Calculated properties

- a free-standing (-111) film of 6 cation layers cut from monoclinic (P21/c) HfO2, with 2 H2O taken up on each face, doped with 1 Ti for Hf per 44 Å² cell, dopants in the outermost cation layer: r²SCAN+rVV10 (remark: this method missed its lab check) segregation energy from the film's middle (negative if favorable) -0.155 eV per Ti
- a free-standing (111) film of 6 cation layers cut from polar orthorhombic (Pca21) Hf0.5Zr0.5O2, polar axis c, Hf and Zr in alternate planes, with 1 × (OH⁻ added on the positive face and H⁺ added on the negative face), doped with 1 Ti for Hf per 45 Å² cell, dopants in the outermost cation layer at the polarization's positive face: r²SCAN on r²SCAN+rVV10 geometries (remark: the same calculation in r2SCAN+rVV10 missed its lab check) segregation energy from the film's middle (negative if favorable) -0.376 eV per Ti